First-principles data

triclinic Bi3SbTe6 [P1], Va_{Bi}⁰ center (site 3 of 3), 30-atom cell, from the pure elements
functional: RPBE+D3
remark: doubtful: it includes the strain energy of another functional's geometry
defect formation energy: 2.16 eV

α-quartz silica(0001), 5.5 Å film
functional: PBEsol
ionization energy: 8.27 eV
experiment: SiO2 (amorphous): ionisation energy 9.4 eV

D022 vanadium trialuminide
functional: PET-OMat-S (machine-learned potential)
volume: 14.7 Å³/atom

cubic Ni7Pt [Fm-3m], Au_{Ni} center (next to 12 Ni), 14.3% Au
functional: revTPSS
density of states within about 0.4 eV of the Fermi level: 1.347 states/eV per atom
spin polarisation near the Fermi level: -60.47 %
net spin moment of the cell: 3.964 μB
largest spin moment on one atom: 0.616 μB

trigonal AuPdSn2(11-20) [P-3m1], 4.2 Å film
functional: PBEsol
work function: 4.36 eV

monoclinic CdIn2Se2S2 [C2]
functional: r2SCAN
density: 4.817 g/cm³
mean distance to the nearest neighbour: 2.528 Å
lattice constant a: 8.187 Å
lattice constant b: 11.38 Å
lattice constant c: 5.812 Å
β of the conventional cell: 134.1 °

γ-lithium aluminum oxide(001), 6.3 Å film
functional: PBEsol
electron affinity: 2.53 eV

tetragonal HfTiN2 [P4/mmm]
functional: PET-OMAD-S (machine-learned potential)
energy of mixing from HfN and TiN in the Fm-3m structure: 27.31 meV/atom

orthorhombic ruthenium diboride, Mn_{Ru} center, 1 in 8
functional: r2SCAN
density of states within about 0.4 eV of the Fermi level: 0.210 states/eV per atom

monoclinic LaYNb2O8 [C2], Mo_{Nb} center (site 2 of 2), 1 in 4
functional: PBEsol
lattice constant a: 7.105 Å
lattice constant b: 11.15 Å
lattice constant c: 5.102 Å
mean distance from the doped site to its 4 nearest neighbours: 1.868 Å
change in volume per atom: -0.195 %

trigonal SnMoS2Se2 [P3m1], Sb_{Sn} center, 1 in 4
functional: PET-OMat-S (machine-learned potential)
remark: doubtful: it includes the strain energy of another functional's geometry
substitution energy: 0.50 eV

orthorhombic SrCa3Zn2N4 [Amm2]
functional: MACE-MPA-0 (machine-learned potential)
bulk modulus: 78 GPa

tetragonal scandium phosphate [I-4], Pb_{Sc} center, 1 in 4
functional: PBE
substitution energy: 7.56 eV

CdHgTe2 [P3m1], (11-20) surface, 9.2 Å film
functional: PBEsol
ionization energy: 5.22 eV

monoclinic Cs6ZnSnS6 [Cm]
functional: PBE
calculated widest gap near the Fermi level: 1.980 eV
calculated gap between filled and empty levels: 1.980 eV

monoclinic GaAl4As5(010) [Cm], 8.0 Å film
functional: PBEsol+D3(BJ)
remark: doubtful: it includes the strain energy of another functional's geometry
surface energy: 1.04 J/m2

molybdenum disulphide, nanosheet
functional: WC
ionization energy: 5.96 eV

MnP-type PdGe [Pnma], (001) surface, 9.5 Å film
functional: rev-vdW-DF2
work function: 4.70 eV

triclinic TiSnSiO6 [P1]
functional: r2SCAN
remark: doubtful
hole mass (harmonic mean over directions): 3.771 m_e

orthorhombic tungsten disilicide [Immm], Zn_{Si} center, under -0.5% of biaxial strain in the (100) plane, 1 in 18
functional: PBEsol
remark: doubtful
density of states within about 0.4 eV of the Fermi level: 0.216 states/eV per atom

tetragonal potassium tetrachloroaurate(III) [I4/mcm], (100) surface, 10.6 Å film
functional: HSE06@PBE
ionization energy: 7.97 eV

wurtzite aluminum nitride, Al_{i}⁰ center, 36-atom cell
functional: optB88-vdW
remark: doubtful: the moment doesn't fit the electron count, so bands are partly filled on this k-mesh
net spin moment of the cell: 0.704 μB
largest spin moment on one atom: 0.111 μB

monoclinic Li4MgZnSiGeO8 [Pm]
functional: SevenNet-0 (machine-learned potential)
volume: 10.9 Å³/atom

GaAlN2 [P3m1], (11-20) surface, 6.3 Å film
functional: PBE
electron affinity: 3.67 eV

trigonal PtAuBiSn [P3m1]
functional: AM05
remark: doubtful: the cell and its end members may not have kept one structure
energy of mixing from Pt2BiSn and Au2BiSn in the P-6m2 structure: 1.637 meV/atom

orthorhombic TiCuAl4 [Cmmm], Al_{Cu}⁰ center, 24-atom cell, from the pure elements
functional: SCAN
remark: doubtful: it includes the strain energy of another functional's geometry
defect formation energy: 0.94 eV

monoclinic IrCoSi2(001) [P21], 4.6 Å film
functional: PBE
remark: doubtful: the k-mesh, or the interpolation on it, may be too coarse
work function: 4.72 eV

hexagonal Ca3TiCBi2 [P-6m2], Ge_{Bi} center, 1 in 8
functional: PBEsol
remark: doubtful: it includes the strain energy of another functional's geometry
substitution energy: 0.40 eV

KCuNb2O6 [R32]
functional: PBE
hole mass (harmonic mean over directions): 3.850 m_e

trigonal MgZnSe2(11-20) [P3m1], 6.1 Å film
functional: PBEsol
surface energy: 0.43 J/m2

monoclinic Ga3AlP2As2(010) [Cm], 6.0 Å film
functional: PBE
electron affinity: 4.86 eV

ZrSnS2Te2, sheet
functional: r2SCAN
density of states within about 0.4 eV of the Fermi level: 0.260 states/eV per atom